Simulation summary

Task: estimate the DFT (PBEsol) result for orthorhombic Mg4La2IrRh(010) (No. 38) (film thickness 10.4 Å).
Answer: surface energy γ 1.0 J m-2

Q: What does HSE06 hybrid DFT give for monoclinic Sr2FeNbO6(010) (No. 14) (film thickness 11.1 Å) (remark: not the ground state)?
A: The surface energy γ is 1.1 J m-2.

Task: estimate the HISS result for trigonal Sr2Ag2PBi(11-20) (No. 156) (film thickness 9.3 Å) (remark: doubtful: it includes the strain energy of another functional's geometry).
Answer: surface energy γ 0.5 J m-2

Task: estimate the PET-OMat-S (machine-learned potential) result for monoclinic Y6GaTe5(010) (No. 12) (film thickness 19.2 Å).
Answer: surface energy γ 0.5 J m-2

Task: estimate the r2SCAN meta-GGA result for the (110) surface of RhNiCuZn (F-43m) (8.2 Å film).
Answer: surface energy γ 1.7 J m-2

Q: What does r²SCAN+SOC give for the (10-10) surface of Zr2Si (P-62m) (12.7 Å film) (remark: doubtful: it includes the strain energy of another functional's geometry)?
A: The surface energy γ is 2.0 J m-2.

Q: What does HSE06 hybrid DFT give for tetragonal VAu3(101) (No. 129) (film thickness 9.1 Å) (remark: doubtful: it includes the strain energy of another functional's geometry)?
A: The surface energy γ is 1.1 J m-2.

Q: What does EAM (force field) give for trigonal Fe6Co5Ni(10-10) (No. 164) (film thickness 10.3 Å)?
A: The surface energy γ is 2.0 J m-2.